* Ba3Cu2Ag4 in C2/m, no. 12: r²SCAN mean atomic volume 28.1 Å³/atom
* VFeRuZn in F-43m, no. 216: r²SCAN mean atomic volume 12.8 Å³/atom
* SrGaGe2 in P-3m1: r²SCAN mean atomic volume 24.0 Å³/atom
* Ce2Ni2Sn in Immm, no. 71: r²SCAN mean atomic volume 21.1 Å³/atom
* lead bromide iodide (PbIBr) in P3m1, no. 156: r2SCAN+rVV10 mean atomic volume 38.6 Å³/atom
* Ca8In2Bi in Immm, no. 71: r²SCAN mean atomic volume 33.1 Å³/atom
* Y2IrGa in P4/mmm, no. 123: r²SCAN mean atomic volume 21.2 Å³/atom
* Ca2CeNbO6 in Pc: r2SCAN+U mean atomic volume 13.5 Å³/atom
* AmZnPO in R-3m, no. 166: r²SCAN mean atomic volume 17.3 Å³/atom
* KMnBr4 in P-1: r2SCAN+U+rVV10 mean atomic volume 30.1 Å³/atom
* Cu2ZrTeSe2 in C2/m, no. 12: r²SCAN mean atomic volume 23.5 Å³/atom
* MgZrAu in P-62m: r²SCAN mean atomic volume 19.8 Å³/atom
* Zr3NiAl2N in Fd-3m, no. 227: r²SCAN mean atomic volume 15.5 Å³/atom
* Zr2NiGe in P21/m: r²SCAN mean atomic volume 17.9 Å³/atom
* SrNiGa in C2/m: r²SCAN mean atomic volume 21.6 Å³/atom
* C34H32N2O4 in P-1, no. 2: r2SCAN+rVV10 mean atomic volume 8.8 Å³/atom
* TiNiIn in P6_3/mmc, no. 194: r²SCAN mean atomic volume 15.6 Å³/atom
* Ti2V3Co in R-3m, no. 166: r²SCAN mean atomic volume 14.0 Å³/atom
* Y3Mg3Ni2 in C2/m, no. 12: r²SCAN mean atomic volume 22.9 Å³/atom
* AcCuPuO6 in C2, no. 5: r2SCAN+U mean atomic volume 15.0 Å³/atom
* Ag4Zn5Ga2 in C2/m, no. 12: r²SCAN mean atomic volume 16.3 Å³/atom
* Tl2Cu2SnBr6 in C2/m: r2SCAN+rVV10 mean atomic volume 31.1 Å³/atom
* Sr11In3Al4 in Fm-3m: r²SCAN mean atomic volume 37.6 Å³/atom
* Sn3GeS6 in P21/m: r2SCAN+rVV10 mean atomic volume 23.7 Å³/atom